Calculated properties

According to r²SCAN+rVV10 shifted to the HSE06 gap, Cs$_4$CuKO$_2$S in P4/mmm, tetragonal has a refractive index at long wavelengths of 1.81, an electronic permittivity of 3.29, a refractive index at 589 nm of 1.88, a birefringence at long wavelengths of 0.003, a birefringence at 589 nm of 0.011 and an onset of direct absorption at 1 per μm of 2.85 eV. At the r²SCAN level, the 99Ru Mössbauer effect in MnRuSiTi in F-43m, cubic shows an isomer shift against Ru metal (Ru) of -0.23 mm/s and a field gradient's asymmetry (Ru) of 0.00. At the r²SCAN level, Ge$_2$O$_6$Zr in C2/c, monoclinic shows a r2SCAN gap without the coupling of 4.84 eV. According to r²SCAN, In$_6$IrSr in Pmma, orthorhombic has a computed band gap with spin-orbit coupling of 0.00 eV. At the r²SCAN level, Al$_4$CaLaRh$_2$ in Amm2, orthorhombic shows a colour CIELAB (L*) of 74, a colour CIELAB (a*) of 5, a colour CIELAB (b*) of 1 and a colour CIELAB (C*) of 5. At the r²SCAN level, AlCoNbNi in F-43m, cubic (remark: metallic, and in good metals electrons carry most of the heat) shows a bulk over shear modulus of 2.28, a longitudinal sound speed of 6.34 km/s, a transverse sound speed of 3.34 km/s, a mean sound speed of 3.73 km/s, a Debye temperature of 470 K and a minimum lattice thermal conductivity of 1.3 W/(m K). According to r²SCAN, Pt3AgB in P-6m2 has a field gradient Vzz (Ag) of 2.52 ×10²¹ V/m², a field gradient's asymmetry (Ag) of 0.02, a field gradient Vzz (B) of -0.48 ×10²¹ V/m², a field gradient's asymmetry (B) of 0.02, a quadrupole coupling size (B) of 0.474 MHz and a highest NQR line (B) of 0.237 MHz. At the r²SCAN level, InIrLi$_2$ in F-43m, cubic shows a mean Bader basin volume (Li) of 3.4 Å³, a mean Bader basin volume (Ir) of 32.4 Å³ and a mean Bader basin volume (In) of 22.2 Å³. According to r²SCAN, LuNbO$_4$ in C2/m, monoclinic has an energy above hull of 85 meV/atom, a cohesive energy of 7.03 eV/atom and a density of 6.21 g/cm³. According to r²SCAN+rVV10, BaInP$_2$Rb in C2/m, monoclinic has a computed band gap of 0.64 eV. At the r²SCAN level, MgMoN$_4$Zn$_2$ in I-42m, tetragonal shows a quadrupole coupling size (Zn) of 0.679 MHz, a highest NQR line (Zn) of 0.204 MHz, a field gradient Vzz (Mo) of -1.19 ×10²¹ V/m², a field gradient's asymmetry (Mo) of 0.00, a quadrupole coupling size (Mo) of 0.634 MHz and a highest NQR line (Mo) of 0.190 MHz. At the r²SCAN level, TaNb14Ge in P4/mmm shows an interband ε2 (3 eV) of 19 and an interband ε2 (5 eV) of 17. At the r²SCAN+rVV10 shifted to the HSE06 gap level, BrCl$_3$Cs$_2$Pd in Amm2, orthorhombic shows a refractive index at long wavelengths of 1.71, an electronic permittivity of 2.93, a refractive index at 589 nm of 1.75, a birefringence at long wavelengths of 0.182, a birefringence at 589 nm of 0.218 and a Abbe number of 24. According to r²SCAN, GaHfMg in P6$_3$/mmc, hexagonal has a states at the Fermi level of 0.29 per eV per atom. At the r²SCAN+U+rVV10 level, Br$_2$CoO$_3$Sb$_2$ in P-1, triclinic shows a hole mass (at 27° from [1−10]) of 0.67 m_e, a hole mass (at 7° from [110]) of 3.7 m_e and a hole mass (at 6° from the normal to the ab plane) of 11 m_e. According to r²SCAN+U, B$_5$CoLaO$_{10}$ in P2$_1$/c, monoclinic has a computed band gap of 3.94 eV. At the r²SCAN level, Cu$_2$RuSc$_3$ in P4/mmm, tetragonal shows an interband ε2 (0.5 eV) of 41, an interband ε2 (0.75 eV) of 18, an interband ε2 (1 eV) of 20, an interband ε2 (1.25 eV) of 14, an interband ε2 (1.5 eV) of 15 and an interband ε2 (2 eV) of 13. According to r²SCAN+U, 2H-CrCuO$_2$ has a mean spins with what they induce (Cr) of 3 μB. At the r²SCAN level, AlIrV$_6$ in Amm2, orthorhombic shows an interband ε2 (3 eV) of 27 and an interband ε2 (5 eV) of 9.6. According to r²SCAN, Sc3ZnN in R-3c has a permittivity at 633 nm (ε1) of 6.5 and a permittivity at 633 nm (ε2) of 15. According to r²SCAN, NiPt$_2$Zn$_3$Zr$_3$ in P-62m, hexagonal has an electrons per atom (filled shells, Zn 3d) of 9.9 and a band centre from the Fermi level (filled shells, Zn 3d) of -7.22 eV. At the r²SCAN+U level, Ba3FeRhO6 in R-3c shows a shear modulus of 52.6 GPa, a Young's modulus of 137 GPa, a Poisson ratio of 0.30, a density of 6.69 g/cm³, a hydrostatic bulk modulus of 117 GPa and a universal anisotropy index of 0.46. According to r²SCAN, CuMn$_2$Pd$_9$ in P4/mmm, tetragonal has a states at the Fermi level of 0.87 per eV per atom. According to r²SCAN+rVV10, C$_6$H$_7$N$_3$ in P2$_1$/c, monoclinic has a nearest neighbours (C–H) of 1.08 Å, a nearest neighbours (C–N) of 1.16 Å and a nearest neighbours (C–C) of 1.40 Å.